First-principles data

one Na atom on free-standing pristine monolayer 1H-MoS2 by rev-vdW-DF2 on r2SCAN+rVV10 geometries (remark: not checked against measurements) => barrier to pass through the sheet from where it lands 7.98 eV
amorphous Si3N4 with 4.3 NH2 and 4.3 NH per nm², reaction [C2H3O2]* + Ru(dmbd)(CO)3 → [C2H3O2]Ru(dmbd)(CO)2* + CO (Ru(dmbd)(CO)3 = tricarbonyl(2,3-dimethylbutadiene)ruthenium) at a full inhibitor layer of acetic acid (bound by AcOH + NH2* → C2H3O2* + NH3; 4.3 per nm²), 1.16 nm² cell, gas at 10 Pa by transition-state theory on ωB97M-V//r2SCAN+rVV10 (remark: not checked against measurements; from a constrained structure, not a true saddle; its edge-sharing tetrahedra may be unusually reactive; one patch of a glass that a learned potential made; the slab has a lower form; the true top may be higher; with estimated vibrations) => log10 of the rate constant of the reaction from the adsorbed state in s⁻¹ (250 °C) -6.9
H3O⁺-assisted cleavage of the Si–O bond by HF in water for the Si(OSiH3)F2-OSiH3 cluster model of SiO2, explicit solvation by 3 extra waters, 1 molar etchant in preassociated form, associative channel by r2SCAN-D4/SMD//B3LYP-D4 (remark: this method missed its lab check) => Gibbs energy of the product complex relative to the separated reactants (25 °C) 35.8 kJ/mol
zinc indium gallium oxide (ZnInGaO4) (space group R3m), Zn-site Gd by r2SCAN with HSE06 band edges (remark: a further charge may be stable; this method missed its lab check) => highest stable charge 1 e, lowest stable charge 0.00 e